Calculated properties

RPBE//rev-vdW-DF2 gives the reaction CH3O* → CH3* + O* on Al/Ni-terminated NiAl(110) an activation barrier from the adsorbed reactant of 1.50 eV. r2SCAN+rVV10 gives the removal of one surface atom as Cu(g) on Cu(110) surface carrying 8.4 adsorbed bromine atoms per nm², with no termination before adsorption (0.72 nm² cell) (remark: not checked against measurements; an upper bound) a removal energy (at the easiest site found, with any ligands taken from the surface) of 4.21 eV.